Computed values

r²SCAN gives FrKCl$_2$ (space group R-3m) (remark: doubtful) a hole mass (harmonic mean over directions) of 1.637 m_e.
MS2 gives a sheet of β-As$_2$Te$_3$ (2 layers) a hole mass (harmonic mean over directions) of 0.230 m_e.